According to r²SCAN, an O vacancy (charge +1; the missing O was bonded to 3 In and 1 Zn; nearest metals Zn at 1.8 Å, In at 2.2 Å, In at 2.4 Å, In at 2.5 Å and Zn at 3.0 Å) in amorphous InGaZnO4 (remark: not checked against measurements; a learned potential made the glass; this form is never the stable one in HSE06) has a standard deviation of the complete electron paramagnetic resonance line shape from hyperfine coupling to indium, gallium and hydrogen nuclei of 68.5 mT, an rms width of the whole ESR spectrum from In, Ga and H hyperfine coupling with the dominant nucleus omitted of 15.9 mT and a spin-density participation ratio normalised to a cell of about 170 atoms of 0.069.